LaHfRh2 (P4/mmm, #123) was studied in HISS, where its density of states within about 0.2 eV of the Fermi energy equals 0.594 states/eV per atom, its average band velocity magnitude at EF equals 4.124 10⁵ m/s, its arithmetic mean of the Voigt and Reuss shear moduli equals 29.94 GPa, its VRH Young's modulus equals 83.58 GPa, its elastic modulus C11 equals 163.2 GPa and its elastic modulus C12 equals 119.4 GPa. Ru3Rh (Pmm2, #25) was studied in HISS, where its density of states within about 0.2 eV of the Fermi energy equals 0.700 states/eV per atom and its average band velocity magnitude at EF equals 6.208 10⁵ m/s. MgCuPd2 (P4/mmm, #123) was studied in r2SCAN meta-GGA (remark: doubtful), where its density of states within about 0.2 eV of the Fermi energy equals 0.270 states/eV per atom. Within r2SCAN meta-GGA, Mg2YN (R-3m, #166) is found to have a density of states within about 0.2 eV of the Fermi energy of 0.419 states/eV per atom and an average band velocity magnitude at EF of 3.193 10⁵ m/s. PdPtNi2GeSi (P4mm) (-2.4% uniaxial strain along [110]) was studied in r2SCAN+rVV10, where its density of states within about 0.2 eV of the Fermi energy equals 0.173 states/eV per atom, its E(ε) − E(0) equals 6.180 meV/atom and its uniaxial stress (tension positive) equals -6.566 GPa. Within SCAN+rVV10, Mn4Al3Si (P4/mmm, #123) is found to have a density of states within about 0.2 eV of the Fermi energy of 0.751 states/eV per atom, a spin polarization near EF of -55.94 % and a maximum local spin moment of 2.654 μ_B. Within HSE06 hybrid DFT, FeNi4 (Immm, #71) (+1.5% biaxial strain in the (100) plane) is found to have a density of states within about 0.2 eV of the Fermi energy of 0.376 states/eV per atom, a spin polarization near EF of -34.43 %, a maximum local spin moment of 3.372 μ_B, an E(ε) − E(0) of 5.126 meV/atom and a mean in-plane stress σ∥ (positive = tensile) of 4.466 GPa. Within HSE06 hybrid DFT, TiAgCuSn (F-43m, #216) (on the lattice of TiRhCuSn) (remark: doubtful) is found to have a density of states within about 0.2 eV of the Fermi energy of 0.373 states/eV per atom and a maximum local spin moment of 0.000 μ_B. TiW2 (Fd-3m, #227) was studied in r2SCAN+rVV10, where its density of states within about 0.2 eV of the Fermi energy equals 0.386 states/eV per atom, its direction-averaged Drude plasma frequency equals 4.705 eV, its ρ0λ averaged over transport directions equals 15.62 10⁻¹⁶ Ω m² and its energy relative to the P-3m1 phase equals 116.0 meV/atom. Within PBEsol+SOC, MnCo2AgN (P4/mmm) is found to have a density of states within about 0.2 eV of the Fermi energy of 0.935 states/eV per atom, a maximum local spin moment of 3.248 μ_B and a maximum magnitude of the site-projected orbital moment of 0.038 μ_B. Within HSE06 hybrid DFT, ZrAu3 (I4/mmm, #139) is found to have a density of states within about 0.2 eV of the Fermi energy of 0.462 states/eV per atom and an average band velocity magnitude at EF of 6.298 10⁵ m/s. Within DFT-LDA, BaSbAs (Cmmm, #65) (at 4.5 GPa) (remark: doubtful) is found to have a density of states within about 0.2 eV of the Fermi energy of 0.289 states/eV per atom. Within r2SCAN+SOC, TaNbC (Fmmm, #69) is found to have a density of states within about 0.2 eV of the Fermi energy of 0.435 states/eV per atom. Within HSE06 hybrid DFT, Sn2Ge5Pb (R3m, #160) is found to have a density of states within about 0.2 eV of the Fermi energy of 0.066 states/eV per atom. Within HSE12s, Sr2Cu2Al (Immm, #71) is found to have a density of states within about 0.2 eV of the Fermi energy of 0.466 states/eV per atom. Cd3BeN2O (P4/mmm, #123) was studied in HSE06 hybrid DFT, where its density of states within about 0.2 eV of the Fermi energy equals 0.060 states/eV per atom. V2Ir3Sn (P4/mmm, #123) was studied in r2SCAN+SOC, where its density of states within about 0.2 eV of the Fermi energy equals 0.889 states/eV per atom. TiMnTe4 (P-3m1) (+1.5% shear strain between [11-20] and [0001]) was studied in HSE06 hybrid DFT, where its density of states within about 0.2 eV of the Fermi energy equals 0.379 states/eV per atom, its spin polarization near EF equals 69.89 % and its maximum local spin moment equals 3.984 μ_B. Within DFT-LDA, Hf3Zn2Sn (P4/mmm, #123) is found to have a density of states within about 0.2 eV of the Fermi energy of 0.679 states/eV per atom. Within DFT-LDA, TaMo2Mn (Immm, #71) is found to have a density of states within about 0.2 eV of the Fermi energy of 0.708 states/eV per atom and an average band velocity magnitude at EF of 5.180 10⁵ m/s. Within HSE06 hybrid DFT, TiMoGe (I4/mmm) is found to have a density of states within about 0.2 eV of the Fermi energy of 0.507 states/eV per atom. Cu2Se (C2/m) (on the lattice of Cu2Te) was studied in rVV10, where its density of states within about 0.2 eV of the Fermi energy equals 0.176 states/eV per atom. Within DFT-LDA, BaIrGe (P4/nmm, #129) (-3% biaxial strain in the (001) plane) is found to have a density of states within about 0.2 eV of the Fermi energy of 0.761 states/eV per atom. Within DFT (PBEsol), W3Te (Pm-3n, #223) is found to have a density of states within about 0.2 eV of the Fermi energy of 0.652 states/eV per atom, an arithmetic mean of the Voigt and Reuss shear moduli of 75.29 GPa, a VRH Young's modulus of 205.1 GPa, an elastic modulus C11 of 399.6 GPa, an elastic modulus C12 of 172.3 GPa and an elastic modulus C44 of 56.82 GPa.